Within DFT-PBE, ordered TiGa0.5Al0.5 (No. 65) (under biaxial strain of +0.75% in the (100) plane) is found to have an average volume per atom of 16 Å3/atom.